Computed values

NH₃* → NH₂* + H* on Mo(110) precovered with 7.1 CO/nm², 1.12 nm² cell by harmonic transition-state theory on optB88-vdW//rev-vdW-DF2 (remark: the same calculation in rev-vdW-DF2 missed its lab check on clean surfaces' barriers; the layer rearranges into a higher form than its reference, and a lower one may exist; any barrier to entering the layer is left out) => log10 of the reactive sticking coefficient at 300 °C, neglecting site blocking by the layer -0.1